DFT results

With HSE06@PBE, we obtain for an ultrathin sheet of Ga₂TeSe [P3̄m1, No. 164] (2-layer slab) an electron affinity (EA) of 3.64 eV.
Calculations on MoSSe [Cm, No. 8] with PBE+D3(BJ) yield a lattice constant a of 12.46 angstrom, a unit-cell parameter b of 3.217 angstrom, a unit-cell parameter c of 11.12 angstrom, a mass per unit volume of 6.225 g cm⁻³, an average distance from each atom to its closest neighbor of 2.440 angstrom and a cell angle beta (conventional cell) of 97.67 °.
Calculations on a sheet of InSe [R3m] (1 layer) with optB88-vdW yield a CBM effective mass of 0.18 mₑ.
With DFT-PBEsol, we obtain for AlCu₂Au [Pmmm, No. 47] a V/N of 13.7 Å3/atom.